First-principles data

α-cristobalite SiO₂(101) terminated by 4.9 non-geminal single silanol groups per nm², reaction O-SiHCl2* + H2O → O-SiHCl(OH)* + HCl (co-reactant's ligand exchange; following O-H* + SiHCl3 → O-SiHCl2* + HCl; the grafted Si is bonded to one O of the surface), A = 1.63 nm² per surface cell
functional: transition-state theory on r²SCAN+rVV10
remark: this method missed its lab check on barriers
log10 r (r in s⁻¹ per free site), from the gas phase at 1 Torr and 100 °C: 3.1
log10 r (r in s⁻¹ per free site), from the gas phase at 1 Torr and 200 °C: 2.8
log10 r (r in s⁻¹ per free site), from the gas phase at 1 Torr and 300 °C: 2.7
log10 r (r in s⁻¹ per free site), from the gas phase at 1 Torr and 400 °C: 2.6
log k (base 10, s⁻¹) referenced to the adsorbed state, T = 100 °C: 6.0
log k (base 10, s⁻¹) referenced to the adsorbed state, T = 200 °C: 7.4